Calculated properties

## GeSe₂ (Pa3̄, No. 205)
PET-OMAD-S (machine-learned potential) results
remark: doubtful: it includes the strain energy of another functional's geometry
energy relative to the Fdd2 structure: 159.7 meV/atom

## anticotunnite Cs₂Se, Pnma symmetry before optimization
WC results
remark: doubtful: it includes the strain energy of another functional's geometry
energy relative to the Fdd2 structure: -63.20 meV/atom